Calculated properties

With r2SCAN, we obtain for L12-ordered CoNi₃ (111) a surface energy of 2.13 J/m².

Calculations on Pd₃RuO₈ (01-12) (space group No. 166) with r2SCAN yield a surface energy of 0.89 J/m².

Calculations on the (101) surface of NaHgAsS4 (space group I-4) with r2SCAN+rVV10 yield a surface energy of 0.31 J/m².

Calculations on CsLaCd₂Te₂S₂ (11-23) (space group No. 166) with r2SCAN+rVV10 (remark: perhaps lowered by a distortion) yield a surface energy of 0.40 J/m².